Calculated properties

At the WC level, AlAgSiTe₄ in I4̄ shows a m_e* of 0.45 m_0.